DFT results

1. Ca6PtAg (Amm2, #38), +2.25% [010] uniaxial strain: r2SCAN+SOC N(E) within ~0.2 eV of EF 0.678 states/eV per atom, strain energy 1.270 meV/atom, applied uniaxial stress (σ > 0 for tension) 0.599 GPa
2. Y3IrZn2 (P4/mmm, #123): WC N(E) within ~0.2 eV of EF 0.677 states/eV per atom
3. Zr2MoAu (Fm-3m, #225), +3% biaxial (001) strain at constant perpendicular cell length: r²SCAN N(E) within ~0.2 eV of EF 0.809 states/eV per atom, mean Fermi speed 3.973 10⁵ m/s, strain energy 33.72 meV/atom, mean biaxial stress (tension positive) 8.896 GPa
4. LaIrAs (I41md, #109), -1% (100) biaxial strain: revTPSS N(E) within ~0.2 eV of EF 0.595 states/eV per atom
5. ZrAg2 (I4/mmm, #139), lattice parameters set to YAg2 values: optB88-vdW N(E) within ~0.2 eV of EF 0.657 states/eV per atom, mean Fermi speed 2.072 10⁵ m/s
6. CaLaPt2Zn2 (P-3m1, #164), lattice parameters set to SrLaPt2Zn2 values: HSE06 (remark: doubtful) N(E) within ~0.2 eV of EF 0.593 states/eV per atom
7. Cs2RhClBr5 (I4mm): OFR2 N(E) within ~0.2 eV of EF 0.958 states/eV per atom, spin polarization near the Fermi level -66.37 %, maximum spin magnetic moment on a single atom 0.524 μB
8. RbKZn2Bi2 (P-3m1, #164), lattice parameters set to RbKZn2Sb2 values: LDA N(E) within ~0.2 eV of EF 0.043 states/eV per atom